Simulation summary

bare Ru(0001) versus methylated amorphous SiO2 (a model of SiOCH), with 2.8 Si-CH3 and 1.4 OH per nm², initial uptake of (benzene)(1,3-cyclohexadiene)ruthenium after the inhibitor acetylacetone (enol) (100 Pa; a layer with a one-molecule gap in each cell wherever it stays), precursor at 10 Pa
functional: transition-state theory on r²SCAN+rVV10 (no better than guessing on published processes)
remark: this method missed its lab check on sticking probabilities; first steps on ideal surfaces, not a film's selectivity; one patch of a glass that a learned potential made; the limits are for a further step that takes 1 s or no time; the slab may have a lower form; this approach missed its lab check on selectivity; uptake on Ru(0001) is rough; uptake on SiOCH may be too low
lower limit of log10 of the uptake rate on Ru(0001) over that on SiOCH (150 °C): 7.6
lower limit of log10 of the uptake rate on Ru(0001) over that on SiOCH (250 °C): 4.9
lower limit of log10 of the uptake rate on Ru(0001) over that on SiOCH (350 °C): 4.3
upper limit of log10 of the uptake rate on Ru(0001) over that on SiOCH (150 °C): 12.4
upper limit of log10 of the uptake rate on Ru(0001) over that on SiOCH (250 °C): 13.8
upper limit of log10 of the uptake rate on Ru(0001) over that on SiOCH (350 °C): 14.7